* BaCdPF (space group P4/nmm): HSE06 (remark: or more) mh* in the heaviest direction (HSE06) 50 m_0